{"compound": "Ir2SnB2", "space_group": "I4/mmm", "method": "r²SCAN", "heat of formation [eV/atom]": -0.08}
{"compound": "cubic Pt7Hf", "space_group": "Fm-3m, No. 225", "method": "PBEsol", "heat of formation [eV/atom]": -0.53}
{"compound": "BaRu2GeP", "space_group": "I4mm", "method": "PBEsol", "heat of formation [eV/atom]": -0.73}
{"compound": "Cs3AlF6", "space_group": "Fm-3m", "method": "PBEsol", "heat of formation [eV/atom]": -3.17}
{"compound": "triclinic CH8N4O4S", "space_group": "P-1, No. 2", "method": "PBEsol+D3(BJ)", "remark": "doubtful: it includes the strain energy of another functional's geometry", "heat of formation [eV/atom]": -0.78}
{"compound": "rhombohedral GaZr6N", "space_group": "R-3, No. 148", "method": "SCAN+rVV10", "remark": "doubtful: it includes the strain energy of another functional's geometry", "heat of formation [eV/atom]": -0.66}
{"compound": "hexagonal ordered ScP0.5As0.5", "space_group": "P63/mmc, No. 194", "method": "PBEsol", "heat of formation [eV/atom]": -1.45}
{"compound": "trigonal SnAgSb", "space_group": "P3m1, No. 156", "method": "HSE06", "remark": "doubtful: it includes the strain energy of another functional's geometry", "heat of formation [eV/atom]": 0.13}
{"compound": "rhombohedral Sc2CoO", "space_group": "R-3m, No. 166", "method": "PBEsol", "heat of formation [eV/atom]": -1.53}
{"compound": "tetragonal NdAs2O4Cl", "space_group": "P4/mmm, No. 123", "method": "MACE-MPA-0 (machine-learned potential)", "heat of formation [eV/atom]": -1.77}
{"compound": "tetragonal GaNi2W", "space_group": "P4/mmm, No. 123", "method": "HSE06", "remark": "doubtful: it includes the strain energy of another functional's geometry", "heat of formation [eV/atom]": -0.10}
{"compound": "rhombohedral Rh3Ni3Ti2", "space_group": "R-3m, No. 166", "method": "PET-OMat-S (machine-learned potential)", "heat of formation [eV/atom]": -0.54}
{"compound": "orthorhombic NbKS3", "space_group": "Amm2, No. 38", "method": "r²SCAN", "remark": "doubtful: it relaxed to a cell whose proportions differ from the given one's by over 8%", "heat of formation [eV/atom]": -1.22}
{"compound": "tetragonal TcBa2Se4", "space_group": "I4/mmm, No. 139", "method": "SevenNet-l3i5 (machine-learned potential)", "remark": "doubtful: it relaxed to a cell whose proportions differ from the given one's by over 8%", "heat of formation [eV/atom]": -1.16}
{"compound": "rhombohedral Au2PSe", "space_group": "R-3m, No. 166", "method": "r²SCAN", "heat of formation [eV/atom]": 0.13}
{"compound": "tetragonal AgRbF3", "space_group": "I4/mcm, No. 140", "method": "r²SCAN+rVV10", "remark": "doubtful: it includes the strain energy of another functional's geometry", "heat of formation [eV/atom]": -2.13}
{"compound": "M'-lutetium orthotantalate", "method": "PBEsol", "heat of formation [eV/atom]": -3.32}
{"compound": "trigonal ordered SbGaS0.5Se2.5", "space_group": "P-3m1, No. 164", "method": "rev-vdW-DF2", "heat of formation [eV/atom]": -0.36}
{"compound": "hexagonal VMgN2", "space_group": "P63/mmc, No. 194", "method": "HSE06", "remark": "doubtful: it includes the strain energy of another functional's geometry", "heat of formation [eV/atom]": -1.10}
{"compound": "ZnN3", "space_group": "P21/c", "method": "vdW-DF-cx", "heat of formation [eV/atom]": 0.28}
{"compound": "tetragonal SnHgCu2Te4", "space_group": "I-4, No. 82", "method": "r²SCAN", "remark": "doubtful: it includes the strain energy of another functional's geometry", "heat of formation [eV/atom]": -0.19}
{"compound": "CaPt4Ag", "space_group": "F-43m", "method": "RPA@r²SCAN", "remark": "doubtful: it includes the strain energy of another functional's geometry", "heat of formation [eV/atom]": -0.51}
{"compound": "monoclinic PtSi2O4", "space_group": "P21/c, No. 14", "method": "r²SCAN+rVV10", "heat of formation [eV/atom]": -1.72}
{"compound": "tetragonal SnNiRu2", "space_group": "P4/mmm, No. 123", "method": "MACE-MPA-0 (machine-learned potential)", "heat of formation [eV/atom]": 0.13}
{"compound": "monoclinic La4PTe2S", "space_group": "P2/m, No. 10", "method": "r²SCAN", "heat of formation [eV/atom]": -2.04}
{"compound": "orthorhombic Co4Zr3Ge2Si2", "space_group": "Immm, No. 71", "method": "r²SCAN", "heat of formation [eV/atom]": -0.72}
{"compound": "orthorhombic Al6AgCo5", "space_group": "Cmmm, No. 65", "method": "LDA", "remark": "doubtful: it includes the strain energy of another functional's geometry", "heat of formation [eV/atom]": -0.50}
{"compound": "NbTaCu2Al4", "space_group": "C2", "method": "BEEF-vdW", "heat of formation [eV/atom]": -0.13}
{"compound": "orthorhombic Al3RhTi2", "space_group": "Cmmm, No. 65", "method": "N12", "remark": "doubtful: it includes the strain energy of another functional's geometry", "heat of formation [eV/atom]": -0.57}
{"compound": "tetragonal Ba5P2OSe", "space_group": "P4/mmm, No. 123", "method": "PBEsol", "heat of formation [eV/atom]": -1.55}
{"compound": "trigonal ZrLiCsF6", "space_group": "P-31c, No. 163", "method": "LDA", "remark": "doubtful: it includes the strain energy of another functional's geometry", "heat of formation [eV/atom]": -3.58}
{"compound": "NiAs-type chromium(II) telluride", "space_group": "P63/mmc, No. 194", "method": "MS0", "heat of formation [eV/atom]": -0.21}